First-principles data

finite-field PBEsol predicts that those unreacted O-H bonds that were held in place (5 per cell) around the step O-SiMe3* + SiH2Cl2 → O-SiH2Cl* + SiMe3Cl (earlier: SiMe3(NMe2) binds at O-H and loses NMe2 as HNMe2) on hydroxylated α-cristobalite SiO2(101) (single silanols, 4.9 OH/nm²) (in-plane cell area of 1.6 nm²) (remark: not checked against measurements; the product may have lower forms; each bond is taken as a local mode) has a total integrated IR intensity of their stretching bands after the step (out-of-plane polarization) of 27 km/mol.